CsScGeBr6 [P312] by GGA-PBEsol => stiffness matrix element C33 14.19 GPa, stiffness matrix element C44 5.21 GPa, isotropic Poisson ratio (VRH) 0.349, polycrystalline longitudinal sound velocity 2.361 km/s, aggregate shear-wave velocity V_S 1.139 km/s, Θ_D (elastic) 113.4 K
VPt₁₂Au₃ [P4/mmm], Vac(Pt)[0] defect (site 2 of 5), 32-atom cell, from the pure elements by PET-MAD-S 1.6 (machine-learned potential) => defect formation energy 0.66 eV
orthorhombic TiNiSi [Pnma], neutral Ni-on-Si antisite, 24-atom cell, from the pure elements by WC (remark: doubtful: it includes the strain energy of another functional's geometry) => defect formation energy 2.39 eV
RuIr₃ [Pm3̄m], (111) facet, 11.0 Å film by r²SCAN => density of states within about 0.2 eV of the Fermi energy 1.222 states/eV per atom
Ag₂TcBr₆ [R3̄], 2D form, 1 layer by HSE (remark: doubtful: it includes the strain energy of another functional's geometry) => ΔH_f -0.40 eV per atom
BaIrGa₆ [P4/mmm], Ga(Ir)[0] defect, 32-atom cell, from the pure elements by r2SCAN+SOC (remark: doubtful: it includes the strain energy of another functional's geometry) => defect formation energy 0.92 eV
Co₄Sb₄TeS₃ [P1] by OFR2 (remark: doubtful: it includes the strain energy of another functional's geometry) => mixing energy relative to CoSbS and CoSbTe in the P21/c structure 48.22 meV atom⁻¹
MgInSnBi [P4mm] by GGA-PBEsol => density of states within about 0.2 eV of the Fermi energy 0.470 states/eV per atom
Sc₂TiSnN [P4/mmm], Fe(Sn) defect, 12.5% Fe by r2SCAN+rVV10 (remark: doubtful) => total spin moment per cell 1.838 μB
Sc₂Cr₂CSi₂ [C2/m], (100) facet, 12.7 Å film by PET-OMat-S (machine-learned potential) => specific surface energy 2.32 J/m²
Sc₂HfP₂ [P4/mbm], (101) facet, 12.7 Å film by mBEEF => density of states within about 0.2 eV of the Fermi energy 0.772 states/eV per atom
Co₅InAl₄ [P4/mmm], (110) facet, 8.0 Å film by GGA-PBEsol => specific surface energy 2.19 J/m²